{"compound": "rhombohedral Fe₂S₃O₁₂", "method": "r2SCAN + spin-orbit coupling", "MAE/V [MJ/m³]": -0.046, "magnetic anisotropy energy (MAE) [meV per magnetic atom]": -0.032}